Task: estimate the HSE06 on r2SCAN geometries result for an O atom (bonded to 1 In and 3 Zn; 3.25 Å from the defect) at interstitial H (charge -1; as H on metal; nearest metals Zn at 1.7 Å, Zn at 1.8 Å, Zn at 2.5 Å, Zn at 2.6 Å and Zn at 3.0 Å) in non-crystalline In-Zn oxide of metal composition In:Zn = 1:3 (remark: such values missed their lab check; a learned potential made the glass; usually not the lowest form at this charge; includes a lasting rearrangement of the glass; the sign means little, as η is near 1).
Answer: C_Q(¹⁷O) 3.37 MHz

Q: What does r2SCAN+rVV10 give for a surface W atom (bonded to 10 W, and to Cl and Al of the adsorbate; 0.1 Å above the adsorbate-free surface's top heavy atom) beside reacted AlMe2Cl (split into C2H6Al (on W) and Cl (on W)) on adsorbate-free W (110) facet (adsorbed at an areal density of 0.88/nm²) (remark: other products may be lower)?
A: The smallest bonded W–W distance is 2.69 Å, the W-W bond length (max) is 3.20 Å, the W(surface)-Cl(adsorbate) bond distance is 2.50 Å and the W(surface)-Al(adsorbate) bond distance is 2.93 Å.

Q: What does ωB97M-V//ωB97X-D3(BJ) give for gaseous Sn(OMe)3 (name: trimethoxotin)?
A: The O 2p AO contribution to the ionized MO (vertical ionization) is 40 %, the Sn 5s AO contribution to the ionized MO (vertical ionization) is 27 %, the Sn 5p AO contribution to the ionized MO (vertical ionization) is 21 %, the C 2p AO contribution to the ionized MO (vertical ionization) is 4 % and the rms radius of the hole orbital for vertical ionization is 2.0 Å.

Q: What does DFT (PBEsol) give for beta-LiSn [No. 141] (r2SCAN-relaxed structure)?
A: The average Fermi velocity is 9.01 ×10⁵ m/s.

Q: What does RPBE give for migration of the Cu_Co–V_Co pair in hcp Co [No. 194] (path: the lowest for long-range travel) (remark: a rival form or path lies close; this method missed its lab check)?
A: The migration barrier at a hydrostatic volumetric strain of -1.5% is 0.894 eV, the migration barrier at a hydrostatic volumetric strain of +1.5% is 0.828 eV, the diffusion barrier at -2% equibiaxial strain in the (001) plane is 0.931 eV, the diffusion barrier at +2% equibiaxial strain in the (001) plane is 0.723 eV, the diffusion barrier for the most favourable orientation under uniaxial [100] loading, strain -1% is 0.825 eV and the diffusion barrier for the most favourable orientation under uniaxial [100] loading, strain +1% is 0.821 eV.

Q: What does RPBE give for a Si dangling bond (backed by two Ge and one Si) near the interface of HfO2/SiO2 on Si0.75Ge0.25(001) strained to Si (0.6 Å into the Si0.75Ge0.25 from interface 4, the lower (001) face of Si0.75Ge0.25 against SiO2, total charge 0, reaction: Si• + HF → Si-F + H) (remark: one path at one site in one model; the released atom ends up bonded, not free; not checked against measurements)?
A: The initial-state energy, E_IS, with the lone neutral dangling bond and HF in the gas phase as the energy zero is 0.40 eV, the ΔE_FS vs. DB⁰ + HF(g) is 0.35 eV and the reaction energy referenced to isolated reactants, with the products fully separated is 0.96 eV.

Q: What does RPBE + harmonic transition-state theory on rescaled r2SCAN geometries and vibrations give for Ar diffusing interstitially in Cu [No. 225] (at rest Ar takes a site of Cu and pushes that atom out, under 1 bar of Ar, as if the solution stayed dilute and no compound formed) (remark: not checked against measurements; the small cell strains the interstitial, raising its energy; the small cell strains the saddle, raising its energy; reaching this path from the most stable site may cost more)?
A: The log₁₀ of the permeability Φ (atoms m⁻¹ s⁻¹) at 100 °C is -105.7, the log₁₀ of the permeability Φ (atoms m⁻¹ s⁻¹) at 400 °C is -51.4 and the log₁₀ of the permeability Φ (atoms m⁻¹ s⁻¹) at 800 °C is -26.1.

Task: estimate the rev-vdW-DF2 result for CH3N(CH3)CHCH2/NiSi(010) (Ni/Si-terminated, axis convention b < a < c) (remark: this method missed its lab check).
Answer: ΔE_ads (negative for stable adsorption) -2.05 eV and energy of formation from CH4(g), NH3(g) and H2(g) 2.37 eV

Q: What does r2SCAN meta-GGA give for rhenium at the Σ7 (321)[-111] symmetric tilt grain boundary in body-centered cubic molybdenum (area per solute atom of 0.93 nm²) (remark: not checked against measurements)?
A: The solute segregation energy at the fracture surface, lowest-energy site of both surfaces, relative to a substitutional site in bulk Mo (negative means attraction to the surface) is -0.11 eV.

Q: What does HSE06 hybrid DFT give for an O vacancy in amorphous InGaZnO4 of low density (4.75 g/cm³) (mean over 4 sites with 2 In + 1 Ga around the O site) (remark: a learned potential made the glass; not checked against measurements)?
A: The lowest single-hop vacancy migration barrier, charge +2 is 1.06 eV.

Q: What does transition-state theory with Eckart tunneling on r2SCAN-D4//ωB97X-D3(BJ) give for the gas-phase oxidative addition Pt(CH3)2(cod) + H2 → PtH2(CH3)2(cod) (cod: 1,5-cyclooctadiene) (remark: the same calculation in ωB97M-V missed its lab check on rates; may be far slower at low pressure)?
A: The decadic logarithm of the reaction rate constant in cm³ per molecule per second at 100 °C in the high-pressure limit is -26.4, the decadic logarithm of the reaction rate constant in cm³ per molecule per second at 200 °C in the high-pressure limit is -23.5, the decadic logarithm of the reaction rate constant in cm³ per molecule per second at 300 °C in the high-pressure limit is -21.5 and the decadic logarithm of the reaction rate constant in cm³ per molecule per second at 400 °C in the high-pressure limit is -20.1.

Task: estimate the LAK on r2SCAN geometries result for an O atom (bonded to 3 In and 1 Zn; 2.83 Å from the defect) at interstitial H (charge -1; as a hydroxyl; nearest metals Zn at 2.4 Å, In at 2.6 Å, In at 2.6 Å, In at 3.0 Å and In at 3.0 Å) in a-In–Ga–Zn–O with cation ratio In:Ga:Zn = 4:2:3 (remark: such values missed their lab check; a learned potential made the glass; it may ionize in a larger cell; metals trap two of the electrons, and in HSE06 such forms are almost never as stable as charge +1; includes a lasting rearrangement of the glass).
Answer: C_Q(¹⁷O) -4.36 MHz